DFT results

When chalcopyrite copper aluminum telluride is calculated with BEEF-vdW, the bulk modulus is 47 GPa.

When orthorhombic Ga₅Sb₃Se₃ in Pmm2 is calculated with PBEsol, the bulk modulus is 34 GPa.